Calculated properties

* Fm-3m Cu(110) on I-42d CuInSe2(110): r2SCAN+rVV10 with HSE06 band edges (remark: this method failed a lab check: a barrier's change between two metals on one substrate) φBn -0.07 eV, φBp 0.82 eV
* ML h-BN on a Mo(100) electrode: r2SCAN+rVV10 with HSE06 band edges φBn 1.875 eV, φBp 3.746 eV
* Pbcn V2C(110) on P21/m ZrS3(001): r2SCAN+rVV10 shortest film–substrate distance 2.21 Å, interfacial dipole -0.84 eV
* AlGaN₂(10-10) covered by VCoSi: r2SCAN with HSE06 band edges (remark: this method failed its lab check) φBn 1.63 eV, φBp 2.55 eV